First-principles data

Q: What does optB88-vdW//rev-vdW-DF2 give for HCHO* → HCO* + H* on Rh(111) precovered with 3.0 CH₂CHCH₂/nm² (slab cell with a surface area of 1.01 nm²) (remark: the same calculation in rev-vdW-DF2 missed its lab check on clean surfaces' barriers)?
A: The activation barrier from the adsorbed reactant is 0.17 eV, the reverse activation barrier from the separately adsorbed products is 0.65 eV and the energy of the transition state less that on the clean surface, both relative to the gas is -0.03 eV.

Task: estimate the RPBE//rev-vdW-DF2 result for CpIr(COD)* -> (COD)Ir(cyclo[CCHCHCHCH])* + H* on iridium(100) (cod: 1,5-cyclooctadiene).
Answer: activation barrier from the adsorbed reactant 0.42 eV and energy of the transition state relative to the gas-phase reactant 0.35 eV

Task: estimate the RPBE//rev-vdW-DF2 result for the reaction Ru(MeCp)2* → Ru(MeCp)* + (MeCp)* on Ru(0001) precovered with 10.1 H per nm² (slab cell with a surface area of 1.59 nm²) (remark: the search may have missed a lower arrangement of the layer; DFT didn't follow the whole path; the reactant is unbound in this method, so this means little).
Answer: activation barrier from the adsorbed reactant 1.78 eV